Task: estimate the r2SCAN result for a Be-on-Si substitution in Mg2SiO4 (space group #227) (sublattice concentration 1/4).
Answer: lattice constant a 8.068 Å, mean distance from the doped site to its 4 nearest neighbours 1.694 Å and change in volume per atom 0.257 %

Q: What does r2SCAN give for a La-on-Mo substitution in wolframite-type NiMoO4 (sublattice concentration 1/4) (remark: not the ground state)?
A: The lattice constant a is 4.572 Å, the lattice constant b is 5.528 Å, the lattice constant c is 5.175 Å, the mean distance from the doped site to its 6 nearest neighbours is 2.358 Å and the change in volume per atom is 3.666 %.

Task: estimate the r2SCAN result for a Nb-on-Mg substitution in MgO2 (space group #205) (sublattice concentration 1/8).
Answer: lattice constant a 4.913 Å, mean distance from the doped site to its 6 nearest neighbours 2.036 Å and change in volume per atom 5.486 %

Task: estimate the r2SCAN result for a Ti-on-In substitution in InS (space group #58) (doped with 6.25% titanium).
Answer: lattice constant a 4.030 Å, lattice constant b 11.32 Å, lattice constant c 3.996 Å, mean distance from the doped site to its 4 nearest neighbours 2.436 Å and change in volume per atom -8.303 %

Task: estimate the r2SCAN result for Sc3Pd7 (space group #12).
Answer: lattice constant a 14.62 Å, lattice constant b 4.040 Å, lattice constant c 5.610 Å, density 9.095 g/cm³, mean distance to the nearest neighbour 2.730 Å and β of the conventional cell 104.1 °

Q: What does r2SCAN give for a Sn-on-Si substitution in Fe3C-type Pt3Si (sublattice concentration 1/8)?
A: The lattice constant a is 5.658 Å, the lattice constant b is 7.671 Å, the lattice constant c is 5.577 Å, the mean distance from the doped site to its 6 nearest neighbours is 2.633 Å and the change in volume per atom is 1.946 %.

Task: estimate the r2SCAN result for Rb4NiO4 (space group C2/m).
Answer: lattice constant a 9.433 Å, lattice constant b 6.422 Å, lattice constant c 6.142 Å, density 4.307 g/cm³, mean distance to the nearest neighbour 2.246 Å and β of the conventional cell 105.7 °

Q: What does PBEsol give for Ni substituting for Co in MnCo2Sn (space group Fm-3m) (1 in 16)?
A: The lattice constant a is 5.909 Å, the mean distance from the doped site to its 8 nearest neighbours is 2.576 Å and the change in volume per atom is 0.462 %.

Task: estimate the rVV10 result for Y substituting for In (site 1 of 2) in gamma-InSe (space group R3m) (1 in 14).
Answer: lattice constant a 4.155 Å, lattice constant c 24.91 Å, mean distance from the doped site to its 4 nearest neighbours 2.850 Å and change in volume per atom 0.822 %

Q: What does r2SCAN give for SrPd12 (space group #71)?
A: The lattice constant a is 5.222 Å, the lattice constant b is 9.107 Å and the lattice constant c is 9.107 Å.

Q: What does HSE06 give for Cd2SnSe4 (space group I-4)?
A: The lattice constant a is 5.871 Å and the lattice constant c is 11.91 Å.

Task: estimate the PBEsol result for a (001) film of VPt3 (about 9 Å thick ({0001} on the underlying hexagonal axes)).
Answer: lattice constant a 4.762 Å, lattice constant b 5.436 Å, mean distance to the nearest neighbour 2.613 Å and height between the outermost atoms 6.714 Å

Q: What does r2SCAN give for Sb substituting for Sn in Ag2ZnSnS2Te2 (space group Fmm2) (1 in 4)?
A: The lattice constant a is 8.232 Å, the lattice constant b is 8.569 Å, the lattice constant c is 12.42 Å, the mean distance from the doped site to its 4 nearest neighbours is 2.780 Å and the change in volume per atom is 0.375 %.

Q: What does r2SCAN give for In5NAs4 (space group #82)?
A: The lattice constant a is 9.268 Å and the lattice constant c is 5.883 Å.

Q: What does r2SCAN give for NbRu6Al5 (space group #71)?
A: The lattice constant a is 4.271 Å, the lattice constant b is 6.031 Å, the lattice constant c is 12.77 Å, the density is 8.425 g/cm³, the mean distance to the nearest neighbour is 2.592 Å and the shortest distance between two atoms is 2.585 Å.

Q: What does r2SCAN give for a Si-on-Sb substitution in CaFe4Sb12 (space group #204) (sublattice concentration 1/24) (remark: doubtful)?
A: The lattice constant a is 9.151 Å, the mean distance from the doped site to its 2 nearest neighbours is 2.428 Å and the change in volume per atom is -0.289 %.

Task: estimate the PBEsol result for a (001) film of Ta4Mo (around 8 Å thick, {100} surface in the parent cubic setting).
Answer: lattice constant a 3.233 Å, mean distance to the nearest neighbour 2.745 Å and height between the outermost atoms 6.189 Å

Q: What does r2SCAN give for a Sb-on-Si substitution (4-fold site) in ScPt2Si2 (space group #129) (sublattice concentration 1/16)?
A: The lattice constant a is 3.911 Å, the lattice constant c is 10.72 Å, the mean distance from the doped site to its 4 nearest neighbours is 2.594 Å and the change in volume per atom is 1.434 %.

Task: estimate the r2SCAN result for a Mo-on-Mg substitution in MgC2 (space group #136) (sublattice concentration 1/16).
Answer: lattice constant a 3.927 Å, lattice constant c 4.897 Å, mean distance from the doped site to its 2 nearest neighbours 2.134 Å and change in volume per atom -1.218 %

Q: What does r2SCAN give for K substituting for Cs in CsRbH2 (space group P4/mmm) (1 in 8)?
A: The lattice constant a is 3.680 Å, the lattice constant c is 7.358 Å, the mean distance from the doped site to its 8 nearest neighbours is 3.132 Å and the change in volume per atom is -1.908 %.

Q: What does r2SCAN give for a Zn-on-Ga substitution (site 2 of 3) in MnGa6 (space group #63) (sublattice concentration 1/24)?
A: The lattice constant a is 7.486 Å, the lattice constant b is 6.482 Å, the lattice constant c is 8.864 Å, the mean distance from the doped site to its 11 nearest neighbours is 2.748 Å and the change in volume per atom is -0.378 %.

Q: What does r2SCAN give for Bi substituting for Se (site 2 of 2) in Cu2Al2Se3Te (space group C2) (1 in 12)?
A: The lattice constant a is 12.72 Å, the lattice constant b is 5.725 Å, the lattice constant c is 5.743 Å, the mean distance from the doped site to its 4 nearest neighbours is 2.644 Å and the change in volume per atom is 2.087 %.

Task: estimate the HSE06 result for a Be-on-Sn substitution in rutile SnO2 (sublattice concentration 1/16).
Answer: lattice constant a 4.784 Å, lattice constant c 3.155 Å, mean distance from the doped site to its 6 nearest neighbours 2.179 Å and change in volume per atom 0.144 %

Q: What does r2SCAN give for an Al-on-Zn substitution in LaPt4Zn (space group #65) (sublattice concentration 1/6)?
A: The lattice constant a is 5.558 Å, the lattice constant b is 8.923 Å, the lattice constant c is 4.425 Å, the mean distance from the doped site to its 8 nearest neighbours is 2.613 Å and the change in volume per atom is 0.002 %.